crystal  functional  remark  E_segr vs the solute in its ground-state site in bulk Mo (<0 = bound) [eV]
Si diffusion along the Σ11 (332)[1-10] symmetric tilt grain boundary in bcc Mo  GGA-PBEsol  the same calculation in r2SCAN missed its lab check  -0.51